Calculated properties

Formula  Space group  Theory  Result
CdI2-type GeI2  -  r²SCAN+D4  average electron effective mass 0.36 m_e
LiCdP  Pnma  HSE  V/N 18.8 Å^3/atom